Computed values

We ran r2SCAN meta-GGA on Nb4VW5 in P4/mmm and found that its energy of formation is 0.0 eV/atom.

We ran r2SCAN meta-GGA on CsAsOF4 in P21/c and found that its energy of formation is -2.4 eV/atom.

We ran r2SCAN meta-GGA on Cs2SnTe3O12 in R-3m and found that its energy of formation is -1.5 eV/atom.

We ran r2SCAN meta-GGA on LiZn3F8 in Cm and found that its energy of formation is -2.4 eV/atom.

We ran r2SCAN meta-GGA on Zr4CAs2N in P-3m1 and found that its energy of formation is -1.3 eV/atom.

When C12N2F10 in C2/c is calculated with r2SCAN+rVV10, the energy of formation is -0.7 eV/atom.

We ran r2SCAN+rVV10 on CaLa2Te3 in Immm and found that its energy of formation is -1.8 eV/atom.

We ran r2SCAN+rVV10 on C24H24Cu2N6O12 in P-1 and found that its energy of formation is -0.3 eV/atom.

We ran r2SCAN meta-GGA on BaNiGa3 in Cmcm and found that its energy of formation is -0.4 eV/atom.

When C5H5CuN6O in P21/c is calculated with r2SCAN+rVV10, the energy of formation is 0.0 eV/atom.

We ran r2SCAN meta-GGA on Sc2Rh5ZnB2 in P4/mbm and found that its energy of formation is -0.9 eV/atom.

We ran r2SCAN meta-GGA on Mg2MoO4(SeO3) in P21 and found that its energy of formation is -2.2 eV/atom.

When La2MgCu3Ge4 in P-4m2 is calculated with r2SCAN meta-GGA, the energy of formation is -0.6 eV/atom.

We ran r2SCAN meta-GGA on Ti6FePd in C2/m and found that its energy of formation is -0.1 eV/atom.

When Ta4NbMo3 in Pmmm is calculated with r2SCAN meta-GGA, the energy of formation is -0.1 eV/atom.

We ran r2SCAN meta-GGA on Ag7NbS6 in P1 and found that its energy of formation is -0.3 eV/atom.

When Mg3Ag2Ga2 in Immm is calculated with r2SCAN meta-GGA, the energy of formation is -0.1 eV/atom.

When NiScO(BO3) in Pmc21 is calculated with r2SCAN+U, the energy of formation is -2.7 eV/atom.

We ran r2SCAN+rVV10 on Cs2CuCmCl6 in Fm-3m and found that its energy of formation is -2.1 eV/atom.

We ran r2SCAN+rVV10 on Ca2Sn2AsP in P4mm and found that its energy of formation is -0.9 eV/atom.

We ran r2SCAN meta-GGA on NiCo3Se4 in P-43m and found that its energy of formation is -0.2 eV/atom.

We ran r2SCAN+rVV10 on TlAg2YBr6 in R3 and found that its energy of formation is -1.2 eV/atom.

When Na2CuPS4 in I-4 is calculated with r2SCAN meta-GGA, the energy of formation is -0.8 eV/atom.

We ran r2SCAN+U on Na3CrSiO4(CO3) in P21/m and found that its energy of formation is -2.3 eV/atom.